Simulation summary

## UCo4B in P6/mmm, No. 191, Lu_{U} (18-fold site), 1 in 6
PBEsol results
remark: doubtful
density of states within about 0.4 eV of the Fermi level: 1.182 states/eV per atom
spin polarisation near the Fermi level: -29.77 %
net spin moment of the cell: 5.915 μB
largest spin moment on one atom: 1.098 μB

## TaNiP in Pnma, No. 62
PET-OMat-S (machine-learned potential) results
energy of formation: -0.78 eV per atom

## Ag2Cu7 in C2/m, neutral Cu vacancy (next to 3 Ag and 9 Cu), 27-atom cell, Ag-rich
MACE-MPA-0 (machine-learned potential) results
defect formation energy: 0.97 eV

## Ga7P3As4 in R3m, No. 160, As_{Ga}^{0} (site 1 of 7), 42-atom cell
HSE06 results
computed widest gap near the Fermi level: 0.724 eV
computed gap between filled and empty levels: 0.724 eV

## (001)-oriented Au3Cu surface in Pmmn, No. 59, 9.8 Å film
r2SCAN results
surface energy: 0.95 J/m²

## ordered PbS0.25Se0.25Te0.5 in R-3m, No. 166, Cl_{Se}, 1 in 4
HSE06 results
computed widest gap near the Fermi level: 0.774 eV
computed gap between filled and empty levels: 0.000 eV

## RhNiCu4 in P4/mmm, No. 123
HSE06 results
remark: doubtful: it includes the strain energy of another functional's geometry
energy of formation: 0.09 eV per atom

## Pt6CoAl2 in Fmmm, No. 69
r2SCAN results
net moment: 0.26 μB per atom